Calculated properties

The (010) surface of Sr2Bi2O2S3 (space group C2/m) (7.9 Å film) was studied in PBEsol, where its surface energy equals 0.61 J/m2.